Simulation summary

gaseous Fe(iPr-amd)⁻, quintet, anion of: (N,N'-diisopropylacetamidinato)iron by ωB97X-D3(BJ) -> min. Fe-N distance (centre to ligand) 2.172 Å, longest Fe–N distance from the central atom to a ligand 2.180 Å, angle between two Fe–N bonds 61 deg
gaseous Fe(iPr-amd)3, iPr-amd: N,N'-diisopropylacetamidinato by PBE0-D3(BJ) (remark: a ground state's spin is unsure) -> shortest Fe-N distance, centre to ligand 2.088 Å, longest Fe–N coordination distance at the Fe center 2.132 Å, intrinsic atomic orbital charge on the central Fe 1.71 e, Bader charge of the central Fe atom 1.80 e